DFT results

| formula | symmetry | case | method | remark | result |
|---|---|---|---|---|---|
| β-Si3N4(0001) with 6.0 NH2 and 6.0 NH per nm² | - | band of the antisymmetric N-H stretch of NH2 bonded to Hf and N (one mode per cell) at the reacting site after the step N-HfCl3* + N2H4 → N-HfCl2(NHNH2)* + HCl (earlier: HfCl4 binds at N-H and loses Cl as HCl), 1.5 nm² cell | DFT (PBEsol) | the product may have lower forms | d_avg of the bonds involved in the stretching mode 1.027 Å |
| Co(CO)3(NO)* → Co(CO)3* + NO* on CH3-precovered (4.4 nm⁻²) Al/Co-terminated CoAl(110) | - | 0.91 nm² cell | RPBE//rev-vdW-DF2 | the barrier may be too high, as the path starts above the reactants' lowest state; the saddle has no imaginary mode on a rigid slab; the layer rearranges into a higher form than its reference, and a lower one may exist | Ea,app (from the gas-phase reactant) 0.20 eV |
| near-interface oxygen vacancy in the a-Al2O3/ZnO(11-20) stack | - | 2.3 Å into the ZnO from interface 1, total charge 0, reaction: the O vacancy + H2 → 2 H on its cations | HSE06 + transition-state theory with a kT/h prefactor | one path at one site in one model; more than one step, with one saddle converged; not checked against measurements | lg(kf/s⁻¹), ZPE-corrected, at 125 °C 11.0; lg(kf/s⁻¹), ZPE-corrected, at 400 °C 12.0; log10 of the ZPE-corrected reverse rate constant in s⁻¹ at 125 °C -4.9; log10 of the ZPE-corrected reverse rate constant in s⁻¹ at 400 °C 2.6 |
| antipolar Pbca phase of Hf0.5Zr0.5O2 with Ca and Ta substituted on 3.12% and 6.25% of the cation sites, respectively | - | stress-free, one quasi-random Zr15Hf14Ta2CaO64 cell | r2SCAN+rVV10 | - | crystal volume per cation-sublattice site 33.25 Å^3 |
| amorphous Ga-Zn mixed oxide with a molar Ga-to-Zn ratio of 1:5 | - | O atom (bonded to 1 Ga and 3 Zn; 2.91 Å from the defect) (the higher in coupling of 2 such) at interstitial H (charge -1; as a hydroxyl; nearest metals Ga at 2.2 Å, Ga at 2.5 Å, Zn at 2.6 Å, Zn at 2.6 Å and Zn at 2.9 Å) | LAK on r2SCAN geometries | such values missed their lab check; a learned potential made the glass; it may ionize in a larger cell; metals trap two of the electrons, and in HSE06 such forms are almost never as stable as charge +1 | C_Q(¹⁷O) 2.83 MHz |
| reaction AlH3(N(CH3)3)* → AlH3* + N(CH3)3* on Al-terminated RuAl(100) precovered with 3.1 (Cp) per nm² | - | 1.61 nm² cell | r2SCAN+rVV10//rev-vdW-DF2 | the same calculation in rev-vdW-DF2 missed its lab check on clean surfaces' barriers; no saddle, and the path may rise further | ΔE_max of the proposed path vs. adsorbed reactant 0.97 eV; apparent barrier along the proposed path, referenced to the gas-phase reactant -0.41 eV |
| halite-structure MgO with 1 Hf at Mg sites plus 1 Mg vacancy, 16 formula units per cell | - | lowest arrangement found, stress-free, space group I4/mmm | DFT (PBEsol) | not checked against measurements | wavenumber of the lowest-lying optic mode at the Brillouin-zone centre (31-atom cell, no LO–TO splitting) 148 cm^-1; Gamma-point frequency of the top optical branch (31-atom cell, nonanalytic term omitted) 695 cm^-1 |
| amorphous InGaZnO4 slab bearing 6.9 OH per square nanometer of surface | - | band of the Ga-O stretch of OH bonded to Ga (mixed with the bend of OH bonded to two Zn; the lower in wavenumber of 2 such; one mode per cell) at the reacting site before the step O-HfCl3* + H2O → O-HfCl2(OH)* + HCl (earlier: HfCl4 binds at O-H and loses Cl as HCl), 1.2 nm² cell | DFT (PBEsol) | one small patch, and a learned potential made the glass; other bonds also changed, which the equation doesn't show | d_avg of the bonds involved in the stretching mode 1.816 Å |
| alpha-alumina | #167 | La_Al–Zr_Al center, charge -1, spin 1, about C1 symmetry, nucleus: Al with 6 O at 1.83 to 2.03 Å, 3.53 Å from the atom with the most spin | HSE06 hybrid DFT | - | quadrupole coupling constant CQ(²⁷Al) -7.97 MHz; ηQ 0.17; site spin magnetisation (Voronoi-cell integration) 0.004 electrons; net s-electron spin within the atom's projector augmented-wave sphere 0.002 electrons; integrated p spin density inside the atomic PAW sphere 0.002 electrons; d-projected spin magnetization within the atom's PAW sphere 0.001 electrons |
| hydroxylated monoclinic HfO2 (-111) with terminal OH, bridging OH and H2O densities of 2.3, 2.3 and 2.3 nm⁻² respectively | - | reaction O-H* + ZnEt2 → O-ZnEt* + C2H6 (first ligand exchange), 1.31 nm² cell | r2SCAN+rVV10 | - | zero-point energy correction to the adsorption energy before reaction 0.01 eV |
| near-interfacial V_O defect with one F atom added, a-HfO2 on a-Al2O3 | - | 1.9 Å into the amorphous HfO2 from interface 1 | HISS | one site in one model; a nearby site is lower; a lower state of another sort isn't counted; the same calculation in HSE06 missed its lab check | ε(+1/-1) − E_VBM, a-HfO2 5.13 eV |
| aluminum antimonide | #216 | cleavage fracture on (111) planes, with a stepped cut in a cell of 8.73 × 8.73 Å at 60° | r2SCAN+rVV10 on r2SCAN geometries | not checked against measurements; the clean faces are a reconstruction, which may need heat to form; may depend on the slab's thickness | relaxed work of separation W_sep for the lowest-energy structure found with r2SCAN (both surfaces combined) 1.752 J/m2 |
| titanium dioxide | #136 | rutile-type structure, in tension along [100], other stresses relaxed | r2SCAN meta-GGA | past the first instability in r2SCAN | min. Ti-O distance at max. stress (neighbors defined at zero strain) 1.92 Å; length of the longest original Ti–O bond at the stress maximum 2.33 Å |
| the gas-phase dissociative electron attachment e⁻ + TeMe(OtBu) → TeMe + OtBu⁻ | - | - | ωB97M-V//ωB97X-D3(BJ) | not checked against measurements | thermochemical threshold at 0 K 0.38 eV |
| MoC | P-6m2 | Au migration by the vacancy mechanism, on Mo's site, paired with a vacancy of Mo | r2SCAN meta-GGA | - | Bader charge of Au in the lowest-energy configuration 0.12 e; magnetic moment of the gold atom in the minimum-energy configuration 0 Bohr magnetons; relaxation volume in the lowest-energy state 1.5 Å^3; shortest Au–C interatomic distance in the most stable configuration 2.18 Å |
| reaction Mo(C6H6)2* → Mo(cyclo[CCHCHCHCHCH])(C6H6)* + H* on Mo/Si-terminated tetragonal MoSi2(110) | - | - | rev-vdW-DF2 | - | carbon-hydrogen distance in the activated complex (bond being broken) 1.61 Å; magnitude of the TS imaginary frequency with the slab atoms held fixed 828 cm^-1; q_ads(TS), net Bader charge -0.24 e; zero-point energy correction to the forward activation energy -0.18 eV |